DFT results

With rVV10, we obtain for SnHg4Se4Te [R3m] (remark: doubtful) an electronic density of states near the Fermi level (within about 0.2 eV) of 0.335 states/eV per atom.